DFT results

crystal	symmetry	case	functional	result
orthorhombic GaNiTa	No. 63	(010)-plane biaxial strain: -3%	DFT-r2SCAN	density of states within about 0.2 eV of the Fermi level 0.442 states/eV per atom; mean in-plane stress, positive in tension -6.222 GPa
rhombohedral NiPd4	No. 166	alternating spin-up and spin-down (0001) planes	BEEF-vdW	net moment 0.0 μB per atom
rhombohedral Sn6H12N3OP	No. 160	-	HISS+SOC	calculated band gap 3.8 eV
hexagonal AlW2HfC2	No. 194	-	LAK	density of states within about 0.4 eV of the Fermi level 0.432 states/eV per atom